When the band of the Si-O stretch of OH bonded to Si (mixed with the motion of the slab's own bonds; one mode per cell) at the reacting site after the step O-H* + O-Hf(NEtMe)3* → (O)2Hf(NEtMe)2* + HNEtMe (earlier: Hf(NEtMe)4 binds at O-H and loses NEtMe as HNEtMe) on amorphous SiO2 with 4.1 OH per nm² (1.5 nm² cell) is calculated with r2SCAN+rVV10 (remark: such values missed their lab check in r2SCAN+rVV10; one small patch, and a learned potential made the glass; the product may have lower forms; less sure, as it couples to atoms that were held), the harmonic wavenumber is 914 cm-1 and the harmonic wavenumber with D in place of H is 919 cm-1.

We ran binary-encounter-Bethe (BEB) theory on G0W0 levels//ωB97X-D3(BJ) on gaseous AsHMe2 (name: dimethylarsine) (remark: not checked against measurements) and found that its electron-impact ionization rate coefficient (Maxwellian electrons, kT = 2 eV) is 3.9e-16 m³/s, its electron-impact ionization rate coefficient (Maxwellian electrons, kT = 3 eV) is 2.9e-15 m³/s, its electron-impact ionization rate coefficient (Maxwellian electrons, kT = 5 eV) is 1.8e-14 m³/s and its electron-impact ionization rate coefficient (Maxwellian electrons, kT = 10 eV) is 8.6e-14 m³/s.

When Hg on Ti's site in rutile TiO2 (space group P42/mnm) (net spin 1 μB at charge -1 and 0 μB at charge -2) is calculated with DD-r2SCAN + one-dimensional multiphonon theory with HSE06 coupling (remark: one charge is never the lowest (negative U); depends on the cell's size; such values missed their lab check badly, and real capture can be far faster), the direct multiphonon capture cross-section at 300 K (electron capture at charge -1) is 1.4e-23 cm².

When O_i-Zr_Ga in monoclinic Ga2O3 (charge 0, spin 1/2, on the Ga site with 6 O at a mean 2.00 Å, about C1 symmetry, nucleus: O with 3 Ga at 1.81 to 1.97 Å, 4.41 Å from the atom with the most spin) is calculated with hybrid DFT (HSE06) (remark: this charge is never the stable one), the net p spin on the atom (in its PAW sphere) is 0.020 electrons.

When a Pd_i center in cubic Ni1 Si2 (space group Fm-3m) is calculated with optB86b-vdW on r2SCAN geometries (remark: not checked against measurements; it pushes an atom of Ni off its site), the solution energy (against bulk Pd) is 1.44 eV.

When a surface Ga atom (bonded to 3 As, and to N of the adsorbate; 0.1 Å above the adsorbate-free surface's top heavy atom) beside the adsorbed product of the step SiH3(NiPr2) → SiH3* + NiPr2* on bare GaAs(110) (coverage 0.74 per nm²) is calculated with r2SCAN on r2SCAN+rVV10 geometries (remark: the product may have lower forms), the Bader charge of Ga (ground state) is 1.02 e and the Bader charge of Ga (with the core hole, counting its charge) is 1.03 e.

We ran hybrid DFT (HSE06) on a vacancy of O next to a vacancy of O in ZrSiO4 (space group I41/amd) (charge -3, spin 1/2, about C1 symmetry, nucleus: Zr with 6 O at 2.20 to 2.68 Å and 1 Zr at 3.09 Å, with the most spin) (remark: not checked against measurements) and found that its quadrupole coupling eQVzz/h of ⁹¹Zr is 24.5 MHz and its field-gradient asymmetry η is 0.71.

We ran r2SCAN+rVV10 on rescaled rev-vdW-DF2 geometries on inward diffusion of F at the Al-terminated θ-CuAl2(001) surface (1.4 F atoms/nm², from its most stable site on the surface to that up to 2.15 Å deep) (remark: not checked against measurements; not fully relaxed) and found that its overall barrier (without zero-point energy) is 2.37 eV.

When the gas-phase insertion Nb(CH3)3Cl2 + SiF2 → Nb(SiF2CH3)(CH3)2Cl2 is calculated with ωB97X-D3(BJ), the Hirshfeld charge on the Nb in the product is 0.65 e and the Hirshfeld charge on the Si in the product is 0.35 e.

We ran LAK on r2SCAN geometries on InN (P63mc) with Si on 6.25% of the In sites (2.0×10²¹ cm⁻³) (periodic array of neutral dopants, at the undoped r2SCAN lattice, no spin-orbit coupling) (remark: not checked against measurements) and found that its shift on doping of the lowest level into which the valence band edge splits is -0.572 eV, its spectral weight of the lowest level into which the valence band edge splits is 8 %, its shift on doping of the second-lowest level into which the valence band edge splits is -0.029 eV and its spectral weight of the second-lowest level into which the valence band edge splits is 77 %.

When a N_i center in cubic ordered Ga0.25Al0.75P (space group P-43m) (ordered compound, μi set to the pure elements) is calculated with rev-vdW-DF2 with HSE06 band edges (remark: a lower state may be missing; not checked against measurements), the formation energy with Fermi level in mid gap is 1.67 eV and the most stable charge with Fermi level in mid gap is 0.00 e.

When Ga migration by the interstitial mechanism in TiC (space group Fm-3m) is calculated with optB86b-vdW on r2SCAN geometries (remark: not checked against measurements), the migration barrier (in all three dimensions) is 3.16 eV, the solution energy at the highest saddle (against bulk Ga) is 9.18 eV, the energy of the true interstitial above the lowest form, where it takes a host atom's site is 1.31 eV and the migration barrier as a true interstitial, never resting on a host atom's site is 1.85 eV.

When a loss peak (mostly the O-H stretch of hydrogen-bonded OH bonded to two Hf) in the infrared difference spectrum (after less before, reacting groups only, field normal to the surface, 20 cm-1 line width) of the step N-H* + MoO2Cl2 → N-MoO2Cl* + HCl on aminated monoclinic-phase HfO2(001) surface with 3.8 nm⁻² bridging NH2 plus 3.8 nm⁻² bridging OH (A_cell = 1.1 nm²) is calculated with r2SCAN+rVV10 (remark: such values missed their lab check in r2SCAN+rVV10; the product may have lower forms), the harmonic wavenumber is 3069 cm-1.

When GaSb (F-43m) with a substitutional selenium concentration of 1.1×10²¹ cm⁻³ (6.25% of the antimony sublattice) (periodically arranged neutral impurities, cell dimensions from r2SCAN+rVV10 for the undoped crystal, no spin-orbit interaction) is calculated with TASK on r2SCAN geometries (remark: not checked against measurements), the number of free electrons per dopant is 1.

When initially bare tetragonal SrTiO3(001), SrO-ended, after adsorbing 2.5 HBr per nm² (1.21 nm² cell) is calculated with r2SCAN+rVV10, the shift of the vacuum level from the unmodified surface (against the potential deep in the slab) is 3.11 eV.

When RuO(OH)4 + C4H6O6 = RuO2(C4H4O6)(H2O) + 2 H2O (aqueous) (ligand, in any protonation state: L-tartrate) is calculated with ωB97M-V/SMD//B3LYP-D4 with no outer waters (remark: not checked against measurements, and ωB97M-V/SMD's mean absolute error on binding constants is 9.3 log units), the log10 of the equilibrium constant at 25 °C is 0.8 and the standard Gibbs energy of reaction at 25 °C is -4.5 kJ/mol.

When an N atom (bonded to N and O) of intact adsorbed N2O on bare GaN(10-10) (coverage 1.01 per nm²) is calculated with r2SCAN ΔSCF on r2SCAN+rVV10 geometries (remark: not checked against measurements), the initial-state part of the N 1s shift (relative to N bonded to N and O in gaseous N2O) is -3.72 eV.

When adsorbed SiH2Cl on the Co/Si-terminated (100) surface of CoSi at a cyclopentadienyl precoverage of 1.9 nm⁻² (lateral cell area: 1.56 nm²) is calculated with RPBE//rev-vdW-DF2 (remark: the same calculation in rev-vdW-DF2 missed its lab check on clean surfaces), the formation energy (against SiH4(g), HCl(g) and H2(g)) is -1.43 eV.

We ran DFT (PBEsol) on the band of the Si-N stretch of NH2 bonded to Si (mixed with the motion of the slab's own bonds; 6 modes per cell) on amorphous Si3N4 with 4.3 NH2 and 4.3 NH per nm² (1.2 nm² cell) (remark: not checked against measurements; one small patch, and a learned potential made the glass; rough, from few k-points) and found that its infrared intensity (per cell, summed over both in-plane directions) is 450 km/mol.

We ran DFT (r2SCAN) on an O atom (neighbours Ga at 1.90 Å (which has 4 O), Zn at 1.95 Å (4 O), In at 2.13 Å (4 O); 2.39 Å from the defect) at an O vacancy with one H 3.1 Å away (charge 0; as H on metal; the missing O was bonded to 1 In, 1 Ga and 2 Zn; the metals nearest to the vacant site are Zn at 1.9 Å, In at 2.2 Å, In at 2.4 Å, Ga at 2.7 Å and Ga at 3.4 Å) in amorphous In-Ga-Zn oxide (In:Ga:Zn = 4:2:3) (remark: not checked against measurements; a learned potential made the glass; it may ionize in a larger cell; this form is never the stable one in HSE06) and found that its isotropic ¹⁷O hyperfine coupling is -39.9 MHz, its principal ¹⁷O hyperfine value (smallest in size) is -31.9 MHz, its principal ¹⁷O hyperfine value (middle in size) is -32.0 MHz and its principal ¹⁷O hyperfine value (largest in size) is -55.9 MHz.

We ran DFT (r2SCAN) on the Ru (11-22)[1-100] STGB (hcp) (pulled perpendicular to the grain boundary at 0 K, cross-sectional lattice fixed, 44 sites, minimum width 4.7 Å, boundaries spaced 13 Å, plane waves to 450 eV, strain counted from the clean bicrystal) and found that its distance between the Ru-Ru neighbours that the load stretches most (at 0% strain) is 2.70 Å and its radius of the largest void, to the nearest nucleus (at 0% strain) is 2.0 Å.

We ran LAK on r2SCAN geometries on the O atom (of those within 4 Å) whose 1s level changes most at interstitial H (charge -1) in amorphous InGaZnO_x (In/Ga/Zn molar ratio 5/1/6) (remark: such values missed their lab check; a learned potential made the glass; some sites include a lasting rearrangement of the glass; most sites probably have a lower form) and found that its size of the quadrupole coupling C_Q of ¹⁷O (mean over 28 sites) is 3.00 MHz, its size of the quadrupole coupling C_Q of ¹⁷O (lowest of 28 sites) is 1.14 MHz, its size of the quadrupole coupling C_Q of ¹⁷O (highest of 28 sites) is 5.09 MHz, its scatter (1σ) of the size of the quadrupole coupling C_Q of ¹⁷O (over 28 sites) is 1.08 MHz and its size of the quadrupole coupling C_Q of ¹⁷O (mean over the 5 sites where it's bonded to 1 In and 3 Zn) is 2.42 MHz.

When the gas-phase protolysis Co(EtCp)2 + CH3OH → Co(CH3O)(EtCp) + EtCpH (EtCpH: 1-ethylcyclopentadiene) is calculated with ωB97X-D3(BJ), the activation entropy at 298 K and 1 bar (from separated reactants, doublet path) is -164.6 J/(mol K) and the zero-point contribution to the activation enthalpy (from separated reactants, doublet path) is -6.8 kJ/mol.

When gaseous CuCp(NCMe)⁻ (doublet, rearranged, anion of: (acetonitrile)(cyclopentadienyl)copper) is calculated with ωB97X-D3(BJ), the Hirshfeld spin population on the Cu atom is 0.10.